| Crystal | Symmetry | Case | Theory | Remark | Result |
|---|---|---|---|---|---|
| NiRuW₂ | P4/mmm | - | r2SCAN-L | - | density of states within about 0.2 eV of the Fermi level 0.558 states/eV per atom; mean Fermi velocity 4.851 10⁵ m/s |
| W₆NbTa | P4/mmm | - | DFT (PBEsol) | doubtful: the k-mesh, or the interpolation on it, may be too coarse | density of states within about 0.2 eV of the Fermi level 0.383 states/eV per atom |
| PdNi₅Fe | Imm2 | - | MS-PBEl | - | density of states within about 0.2 eV of the Fermi level 0.963 states/eV per atom; spin polarisation near the Fermi level -67.23 %; largest spin moment on one atom 3.002 μB |
| RuV₅Si₂ | P4̄m2 | - | DFT (LDA) | - | density of states within about 0.2 eV of the Fermi level 0.531 states/eV per atom |
| TiMoCSi | R3m | - | BLYP | - | density of states within about 0.2 eV of the Fermi level 0.789 states/eV per atom; mean Fermi velocity 3.289 10⁵ m/s |
| MgAu₄Ca₅ | P4/mmm | uniaxial strain ε = +1.2% along [001] | SOGGA | - | density of states within about 0.2 eV of the Fermi level 0.660 states/eV per atom; energy relative to the unstrained cell 0.384 meV/atom; uniaxial stress, positive in tension 0.386 GPa |
| BaLa2Ir | R-3m | on the lattice of BaLa2Co | DFT (PBEsol) | - | density of states within about 0.2 eV of the Fermi level 0.960 states/eV per atom; mean Fermi velocity 3.136 10⁵ m/s; shear modulus (Hill average) 10.22 GPa; Young's modulus (Hill average) 27.26 GPa; elastic constant C11 54.46 GPa; elastic constant C12 18.23 GPa |
| Pt₂FeMn₃ | P4/mmm | lattice parameters set to Mn₃FeNi₂ values | DFT (PBEsol) | - | density of states within about 0.2 eV of the Fermi level 1.036 states/eV per atom; spin polarisation near the Fermi level 12.68 %; largest spin moment on one atom 3.350 μB; magnetocrystalline anisotropy (positive for an easy axis) 0.286 meV/atom; magnetocrystalline anisotropy per volume (positive for an easy axis) 4.012 MJ/m³; orbital moment of the most magnetic element 0.026 μB |
| Mn2Au4Pd3 | C2/m | - | DFT (r2SCAN) | not the ground state | density of states within about 0.2 eV of the Fermi level 0.360 states/eV per atom; spin polarisation near the Fermi level -20.31 %; largest spin moment on one atom 4.348 μB |
| AlNi₂B₂ | Cmmm | - | v2-sregTM | - | density of states within about 0.2 eV of the Fermi level 0.238 states/eV per atom |
| CeHI₂ | R3m | - | rVV10 | - | density of states within about 0.2 eV of the Fermi level 1.570 states/eV per atom; mean Fermi velocity 0.202 10⁵ m/s; spin polarisation near the Fermi level 100 %; largest spin moment on one atom 0.974 μB |
| Ti3MoAl2 | Cmmm | - | r2SCAN+SOC | - | density of states within about 0.2 eV of the Fermi level 0.364 states/eV per atom |